First-principles data

| Crystal | Space group | System | Theory | Remark | Strain perpendicular to the (0001) plane [%] |
|---|---|---|---|---|---|
| BiSb3S3 | R-3m | -1% biaxial strain in the (0001) plane | r2SCAN+D3(BJ) | - | 1.643 |
| NbTiMoS6 | P3m1 | ε_biax = +1% in the (0001) plane | r2SCAN+D3(BJ) | - | -0.389 |
| VSe | P63/mmc | ε_biax = -1% in the (0001) plane | r2SCAN | not the ground state | 0.788 |
| U2Co3Si | P63/mmc | +1.2% biaxial strain in the (0001) plane | PBEsol | - | -0.885 |
| TiPt2S3Se3 | P3m1 | -1.6% biaxial strain in the (0001) plane | HSE06+D3 | - | 1.990 |
| palmierite-type Ba3Nb2O8 | - | ε_biax = -0.5% in the (0001) plane | r2SCAN | - | 0.339 |
| In2B2Al3As7 | R3m | -1% biaxial strain in the (0001) plane | r2SCAN | - | 0.478 |
| ThCu2Sb2 | P-3m1 | +0.75% biaxial strain in the (0001) plane | r2SCAN | - | -0.500 |
| Ba2CoB2O6 | R-3m | ε_biax = +2.4% in the (0001) plane | r2SCAN | - | -1.941 |
| Ga2S2Te | R-3m | -3% biaxial strain in the (0001) plane | r2SCAN+D3(BJ) | - | 2.097 |
| WHfS2Te2 | P-3m1 | -0.5% biaxial strain in the (0001) plane | r2SCAN+D3(BJ) | - | 0.201 |
| CrSn2 | P6222 | -0.75% biaxial strain in the (0001) plane | PBEsol | - | 0.343 |